First-principles data

[LDA] orthorhombic TiSi (titanium monosilicide) [Cmmm, no. 65]: electronic density of states near the Fermi level (within about 0.2 eV) = 0.603 states/eV per atom